formula & case & theory & remark & maximum integrated Hirshfeld spin density on one hydroxyl ligand \\
\hline
gaseous CrO2(OH)2⁻ & doublet, anion of: dihydroxodioxochromium & ωB97X-D3(BJ) & - & 0.04 \\
gaseous HfCp2(OH)2⁻ & doublet, anion of: bis(cyclopentadienyl)dihydroxohafnium & ωB97X-D3(BJ) & more diffuse functions might bind the anion more; the ion is at best metastable & 0.04 \\